KBeP (P6<sub>3</sub>/mmc) / HSE06 / cell volume per atom: 20.8 Å³/atom
molybdenum triboride (R-3m) / isotropic Eliashberg theory in r2SCAN / isotropic Migdal–Eliashberg critical temperature: 0.0 K
K2RhGaH6 (Fm-3m) / r2SCAN / cell volume per atom: 12.3 Å³/atom
monoclinic gallium sesquiselenide / r2SCAN+rVV10 / crystallographic density D<sub>x</sub>: 5.08 g/cm³ / ΔE vs. competing phases: -25 meV atom⁻¹ / cohesive energy E<sub>c</sub>: 3.53 eV per atom [experimental value: Ga2Se3 (phase not stated): cohesive energy = 3.37 eV per atom (heats of formation)]
trithorium tetraphosphide (I-43d) / HSE06 / theoretical direct band gap: 0.79 eV [experimental value: band gap = 0.43 eV (Th3P4 type)]
BaCa<sub>3</sub>Rh<sub>3</sub>H<sub>12</sub> (R-3m) / PBEsol / cell volume per atom: 10.6 Å³/atom
SrB<sub>2</sub>H<sub>6</sub> (R3m) / the Bethe-Salpeter equation (on r2SCAN's bands) / total oscillator strength of the lowest bright exciton: 0.40 per nm³ / singlet–triplet energy gap ΔE<sub>ST</sub>: 191.5 meV / first bright exciton's oscillator strength in its most strongly absorbed polarisation: 0.6 per nm³ / E<sub>b</sub>^BSE (lowest singlet exciton): 1.371 eV / energy of the first bright exciton relative to the lowest singlet exciton: 0.000 meV / splitting between the lowest singlet and the first non-dark singlet: 0.000 meV
Rb<sub>2</sub>ZnTiO<sub>4</sub> (P2<sub>1</sub>) / r2SCAN / crystallographic density D<sub>x</sub>: 4.22 g/cm³ / ΔE vs. competing phases: 5 meV atom⁻¹ / cohesive energy E<sub>c</sub>: 4.75 eV per atom